Simulation summary

With B3LYP-D4/C-PCM with no outer waters, we obtain for [PtCl4]2− in water (S = 0 state in square-planar geometry) a length of the Pt–Cl bond of 2.361 Å.